At the level of a mean-field microkinetic model on rev-vdW-DF2 (worse than guessing on published processes), thermal ALD of CoAl on Al/Co-terminated CoAl(110) from Co(EtCp)2, then AlH3(N(CH3)3) (doses: 10 Pa for 2 s then 100 Pa for 10 s, with 5 s purges) (remark: this model missed its lab check; the model has no sink for the precursor's carbon, so any that stays limits growth; the cycles deposit an excess of the co-reactant's metal, with solid AlN favoured; the co-reactant alone keeps depositing its own metal) shows a net Al deposition per ALD cycle at 200 °C of 83000 atoms/nm², a net Co deposition per ALD cycle at 200 °C of 0.00 atoms/nm², a net Al deposition per ALD cycle at 300 °C of 2e+06 atoms/nm² and a net Co deposition per ALD cycle at 300 °C of 0.00 atoms/nm². At the rev-vdW-DF2 level, an ordered monolayer of the thiol C11H25NS (R-SH → RS* + ½ H2, R = 11-aminoundecyl) on bare Al(111) surface (3.63 × 10¹⁴ molecules/cm², 1 per cell) (remark: this kind of calculation missed its lab check) shows a monolayer thickness (top atom of the uncoated surface to top atom of the molecules, excluding H) of 12.1 angstrom. According to r²SCAN+rVV10, ZrO2 in the antipolar Pbca structure with a cation-site Ti doping level of 12.5% (polar-phase (111) in-plane lattice, ε_∥ = 0%, this phase in its lowest-energy epitaxial orientation, single quasirandom Zr28Ti4O64 supercell) has a cell volume per cation of 33.06 Å^3 and an average in-plane normal stress, (σ_1 + σ_2)/2, tension positive of 1.6 GPa. According to r2SCAN meta-GGA, diffusion of the interstitial H along the (112)[1-10] symmetric tilt grain boundary in θ-CuAl2 (remark: not checked against measurements) has an E_segr vs the same defect in bulk CuAl2 (<0 = bound) of -0.13 eV. At the r²SCAN on r²SCAN+rVV10 geometries level, one Kr atom in ZrSiO4 (amorphous) (at one cell's bottleneck, in a ring of 3 Zr, 2 Si and 5 O atoms, centred 2.14 Å from the nearest atom of the undisturbed glass, closest contact Kr to O 2.56 Å) (remark: not checked against measurements; a learned potential made the glass; bonds of the glass change) shows a permeation energy barrier ΔE_perm (top of the easiest pathway through the glass, with the free gas as zero) of 3.57 eV and a migration barrier from the lowest-energy site to the highest saddle point on the most favorable path through the glass of 2.65 eV. At the r²SCAN (VASP) level, Na_i at the (0001) quadruple Shockley-type stacking fault (4,4) in CSi (P63mc) (polytype 4H, Zhdanov numbers along the outward normal of the Si face, net charge +1) (remark: not checked against measurements; uncertain by about 0.01 eV from the potential step across the fault) shows a fault segregation energy, minimum-energy site near the middle of the polar fault, negative for attraction, relative to the guest's lower-energy side of 0.125 eV. According to RPBE//rev-vdW-DF2, RuCl(CO) on Al/Ru-terminated RuAl(110) (remark: the same calculation in rev-vdW-DF2 missed its lab check) has a formation energy w.r.t. Ru(s) + CH4(g) + H2O(g) + HCl(g) + H2(g) of 1.37 eV. At the HSE06 on r²SCAN geometries level, an amorphous mixed oxide of indium, gallium and zinc in the atomic proportions 4:1:1 (undefected) (remark: such values missed their lab check; a learned potential made the glass) shows a mean size of the quadrupole coupling C_Q of ⁶⁷Zn, highest of 7 quenched samples of 30.9 MHz, a 1σ scatter of the mean quadrupole coupling constant magnitude C_Q of ⁶⁷Zn over 7 quenched samples of 4.0 MHz, a mean size of the quadrupole coupling C_Q of ⁷¹Ga, mean over 7 quenched samples of 16.4 MHz, a mean size of the quadrupole coupling C_Q of ⁷¹Ga, lowest of 7 quenched samples of 14.1 MHz, a gallium-71 mean absolute C_Q (max of 7 quenched samples) of 18.6 MHz and a 1σ spread in mean magnitude of C_Q for ⁷¹Ga between 7 independently quenched samples of 1.6 MHz. At the HSE06 hybrid DFT level, the vacancy–S complex (V_B–S_N) in BN (F-43m) (lowest-energy configuration for each charge state) (remark: not checked against measurements) shows a relaxation volume of the defect with charge -2, electron chemical potential at the VBM of 8.9 Å^3, a charge-state -2 relaxation volume, Fermi level pinned to the conduction band edge of 7.9 Å^3, a strain derivative of the defect formation energy, dE_f/dε, for biaxial tension in the (001) plane, q = -2, E_F at the VBM of -351 meV/%, a dE_f/dε for uniaxial stress ∥ [110] (ε > 0 in tension, q = -2, E_F = E_VBM, min. over orientations) of -232 meV/% and a maximum strain derivative of the defect formation energy over orientations, uniaxial tension along [110], charge state -2, Fermi level at the VBM of -122 meV/%. At the HSE06 hybrid DFT level, Ga on Ge's site next to Si on Ge's site in rutile GeO2 (P42/mnm) (charge +1, spin 1, about Cs symmetry, nucleus: O with 2 Ge at 1.98 to 2.01 Å and 1 Ga at 2.10 Å, with the most spin) shows a site-projected net spin of p character (PAW sphere) of 0.688 electrons. According to r2SCAN meta-GGA, an O atom (bonded to 2 In and 1 Ga; 3.23 Å from the defect) at an O vacancy (charge 0; the missing O was bonded to 2 In and 1 Ga; nearest metals In at 1.8 Å, Ga at 1.8 Å, In at 2.5 Å, Ga at 3.6 Å and Ga at 3.6 Å) in amorphous In-Ga oxide (In:Ga = 1:2) (remark: such values missed their lab check; a learned potential made the glass) has a ¹⁷O quadrupole coupling constant (C_Q) of 5.81 MHz and an electric-field-gradient (EFG) asymmetry η of 0.48. At the RPBE ΔSCF on r²SCAN+rVV10 geometries level, a surface Ta atom (bonded to H and 5 N; 0.5 Å below the adsorbate-free surface's top heavy atom) beside adsorbed atomic H on bare cubic TaN(100), distorted (coverage 0.65 per nm²) (remark: its lab check passed, but had no case like this; the thin slab distorts; the surface is metastable, as it has a lower form; the slab is probably too thin, so it may be 0.4 eV off; its calibration, in a metal, may not carry over) shows an E_B(Ta 4f7/2) (E_F = 0, calibrated to one experimental line) of 23.56 eV. According to r²SCAN+rVV10+SOC, Se on S's site beside a vacancy of S in the same plane in free-standing monolayer 2H-MoS2 (remark: such values missed their lab check) has a (0/-) defect level above the top of the valence band of 1.51 eV, a (0/-) defect level below the bottom of the conduction band of 0.22 eV and a defect level ε(0/-1) with respect to the vacuum level of -4.61 eV. At the TASK level, near-interface C_O in an a-HfO2/a-InGaZn4O7 stack (6.2 Å into the a-InGaZn4O7 from interface 1) (remark: one site in one model; one charge is only metastable; the glass itself may hold the carrier; includes a wider rearrangement of the stack; an unsure charge correction; the same calculation in HSE06 missed its lab check) shows a (+6/+4) charge transition level above the VBM of amorphous InGaZn4O7 of 2.36 eV. At the LAK on r²SCAN geometries level, a Zn atom (bonded to 4 O; 2.53 Å from the defect) at an O vacancy (charge +2; the missing O was bonded to 1 In, 1 Ga and 1 Zn; nearest metals Zn at 1.9 Å, In at 2.2 Å, Zn at 2.5 Å, Ga at 3.1 Å and Zn at 3.4 Å) in amorphous InGaZnO4 (cooled at 270 K/ps) (remark: such values missed their lab check; a learned potential made the glass; includes a lasting rearrangement of the glass) shows a QCC C_Q for Zn-67 of 29.4 MHz. According to LAK on r²SCAN geometries, an In atom (bonded to 5 O; to 6 O without the defect; 2.48 Å from the defect) at an O vacancy holding two H (charge +2; as one H on metal and a hydroxyl; the missing O was bonded to 2 In and 1 Zn; nearest metals Zn at 1.8 Å, In at 2.2 Å, In at 2.5 Å, In at 3.4 Å and In at 3.4 Å) in amorphous In-Zn oxide (In:Zn = 5:1) (remark: such values missed their lab check, which had only other elements; a learned potential made the glass) has a ¹¹⁵In NQCC (C_Q) of -255 MHz. According to RPBE ΔSCF on r²SCAN+rVV10 geometries, a surface Co atom (bonded to 9 Co, and to Cl of the adsorbate; level with the adsorbate-free surface's top heavy atom; one of 9 alike) beside the adsorbed product of the step MoCl3* → MoCl2* + Cl* (earlier: MoCl5 dissociates at its bond to Cl, then the fragment gives Cl to the face) on clean Co(0001) surface (surface coverage 1.19 nm⁻²) (remark: its lab check passed, but had no case like this; its calibration, in a metal, may not carry over; the product may have lower forms; about the mean of a spin-split line) has an E_B(Co 2p3/2) (E_F = 0, calibrated to one experimental line) of 778.05 eV. According to DFT-LDA, the AbC AbC → AbC BcA sliding path of parallel bilayer MgBr2 (atomic planes listed from the bottom, A/B/C for anions and a/b/c for cations) (remark: not checked against measurements) has an a (constrained to the monolayer lattice constant a_ML) of 3.756 angstrom, a ΔE_slide out of AbC AbC stacking of 11.08 meV per unit cell, a sliding barrier per area out of AbC AbC stacking of 0.907 meV/Å², a sliding barrier relative to AbC BcA stacking of 9.31 meV per unit cell and a maximum interlayer shear stress for sliding out of AbC AbC stacking of 210 MPa. At the HSE06-D3(BJ)//r²SCAN+rVV10 with a CCSD(T) cluster correction level, the etch step (*Ge)GeH2Cl + HF(g) → *GeH + GeH2ClF(g) (HF breaking the last Ge-Ge back bond) on Ge(111), with one H on each top Ge atom (1.25 nm² cell) (remark: not checked against measurements) shows a ΔE_ads prior to reaction (< 0 when bound) of -0.23 eV, a reaction energy from separated reactants to separated products of 0.24 eV, a reaction energy from separated reactants to adsorbed products of 0.00 eV and an energy required to desorb the volatile reaction product of 0.24 eV. At the PBEsol ΔSCF on r²SCAN+rVV10 geometries level, a surface O atom (bonded to H and 2 Sn; level with the adsorbate-free surface's top heavy atom) beside reacted hexafluoroacetylacetone (enol) (split into C5HF6O2 (on Sn) and H (on O)) on bare SnO2 rutile (110) surface (surface coverage 0.78 nm⁻²) (remark: its lab check passed, but had no case like this; other products may be lower) shows an O 1s BE (vs. E_vac of the adsorbate-free surface, one-point calibration to experiment) of 538.45 eV and a binding energy offset of the oxygen 1s photoemission peak from the substrate's own peak of 1.62 eV. At the PBEsol ΔSCF on r²SCAN geometries level, the S–N complex (S_O–N_O) in β-Ga2O3 (charge +1, on the O site with 3 Ga at 1.84 to 1.94 Å, atom: N with 1 S at 1.73 Å and 3 Ga at 1.96 to 2.06 Å, part of the defect) (remark: such values missed their lab check) shows a N 1s core-level shift with respect to N_O in the -1 charge state of 3.14 eV. At the rev-vdW-DF2 level, an adlayer of NO on Ir(100) (1.19 nm² cell) shows an average adsorption energy per adsorbate at a coverage of 0.8 nm⁻² (negative if bound) of -2.60 eV, an average adsorption energy per adsorbate at a coverage of 3.4 nm⁻² (negative if bound) of -2.62 eV, an average adsorption energy per adsorbate at a coverage of 5.0 nm⁻² (negative if bound) of -2.59 eV, an average adsorption energy per adsorbate at a coverage of 6.7 nm⁻² (negative if bound) of -2.57 eV, an average adsorption energy per adsorbate at a coverage of 8.4 nm⁻² (negative if bound) of -2.53 eV and an average adsorption energy per adsorbate at a coverage of 10.1 nm⁻² (negative if bound) of -2.49 eV. At the r²SCAN molecular dynamics level, one impact of a neutral 15 eV Ar atom on initially bare W(110), after adding 14.2 O per nm² (incident along the normal, on a line that passes 1.43 Å from O 1.2 Å above the top and 1.75 Å from O 1.2 Å above the top, slab at 0 K, depths below the host's highest atom, negative above it) (remark: one trajectory, not a mean) shows a ΔE_pot(t = 1.3 fs) of -0.04 eV, a ΔE_pot(t = 8.9 fs) of 0.10 eV, a ΔE_pot(t = 16.6 fs) of 1.27 eV, a ΔE_pot(t = 26.2 fs) of 5.78 eV, a ΔE_pot(t = 43.8 fs) of 11.65 eV and a ΔE_pot(t = 45.7 fs) of 11.12 eV. According to harmonic transition-state theory on rev-vdW-DF2, the reaction RuH(PF3)4* → Ru(PF3)4* + H* on Ru(0001) (remark: this method missed its lab check on barriers; a bond is so stretched that an adsorbate may be little more than its pieces) has a decadic logarithm of the forward rate coefficient in s⁻¹ at 200 °C of 12.5, a decadic logarithm of the forward rate coefficient in s⁻¹ at 300 °C of 12.7 and a decadic logarithm of the forward rate coefficient in s⁻¹ at 400 °C of 12.8. According to TASK, an O vacancy with 2 N in place of 2 O beside it near the interface of monoclinic HfO2(001) on amorphous SiO2 (located in the monoclinic-phase HfO2, 0.2 Å off interface #1) (remark: one site in one model; a metastable level in HSE06; involves a charge at which two N have bonded as N2 or its anion; the defect moves or rebonds away from this site; a nearby site is lower; a lower state of another sort isn't counted; includes a wider rearrangement of the stack; the same calculation in HSE06 missed its lab check) has a CTL (+5/+4) relative to the m-HfO2 VBM of 2.14 eV. According to r²SCAN on HSE06 geometries, the Mg–As complex (Mg_Ga–As_N) in wurtzite GaN (P63mc) (charge 0, spin 1/2, about C3v symmetry, nucleus: Ga with 4 N at 1.93 to 2.00 Å, 4.88 Å from the atom with the most spin, mean of 3 alike) has a C_Q(⁶⁹Ga) of 11.4 MHz and a Voronoi spin population of the atom of 0.004 electrons. According to r2SCAN meta-GGA, a Ga atom (bonded to 4 O; 3.83 Å from the defect) at an O vacancy holding two H (charge +2; as one H on metal and a hydroxyl; the missing O was bonded to 2 In and 2 Ga; nearest metals Ga at 1.9 Å, Ga at 2.4 Å, In at 2.5 Å, In at 3.0 Å and In at 3.4 Å) in amorphous mixed oxide of indium, gallium and zinc in the atomic proportions 2:3:1 (remark: such values missed their lab check; a learned potential made the glass) has a C_Q(⁷¹Ga) of -19.8 MHz and an electric-field-gradient (EFG) asymmetry η of 0.66. According to HSE06-D3(BJ)//r²SCAN+rVV10 with a ωB97M-V cluster correction, the reaction O-SiHCl2* + H2O2 → O-SiHCl(OOH)* + HCl (co-reactant's ligand exchange; following O-H* + SiHCl3 → O-SiHCl2* + HCl; the grafted Si is bonded to one O of the surface) on α-cristobalite SiO2(101) with a single-silanol density of 4.9 nm⁻² (cell area 1.63 nm²) (remark: not checked against measurements) has a ΔE_ads of the pre-reaction complex (negative when bound) of -0.60 eV, a reaction energy from separated reactants to separated products of -0.14 eV, a reaction energy from isolated reactants to adsorbed products (before desorption) of -0.45 eV and an energy change on desorption of the product molecule (adsorbed → gas) of 0.31 eV. At the PBEsol on HSE06 geometries level, the vacancy–Sc complex (V_N–Sc_Al) in wurtzite AlN (charge -2, spin 1/2, about C1 symmetry, nucleus: N with 4 Al at 1.86 to 1.97 Å, 3.53 Å from the atom with the most spin) (remark: the sign means little, as η is near 1) shows a ¹⁴N quadrupole coupling constant e²qQ/h of -0.24 MHz. At the rev-vdW-DF2 level, CH3C(CH2)NCHCHN* → CH2C(CH2)NCHCHN* + H* on the Al-terminated NiAl(100) surface shows a d(C–H) at the transition state for the bond being cleaved of 1.71 angstrom, a transition-state imaginary-mode wavenumber with immobile slab atoms, sign dropped of 755 cm⁻¹, a q_Bader(ads) at the TS of -3.29 e and a zero-point energy contribution to the forward activation barrier of -0.14 eV. According to rev-vdW-DF2//r²SCAN+rVV10, the reaction Si-H* + VOCl3 → Si-VOCl2* + HCl (ligand exchange on a hydrogen-ended surface) on H-passivated Si(100)-(2×1), each dimer atom bonded to one H (1.18 nm² supercell) (remark: not checked against measurements) has an E_a from the adsorbed state of 1.35 eV, a relative energy of the transition state (zero = separated reactants) of 0.98 eV and a reverse barrier from the adsorbed products of 0.13 eV. At the HSE06 on r²SCAN geometries level, interstitial W in a-SiOₓ with stoichiometry parameter x = 1.5 (net charge +1, mean of the cells) (remark: not checked against measurements; the glass is a bond-switching model) shows an overall barrier to travel 10 Å from the most stable position of 2.77 eV.